Simulation summary

GGA-PBE gives YScSeS (space group P6_3mc) a shear modulus of 51 GPa and a Young's modulus of 127 GPa.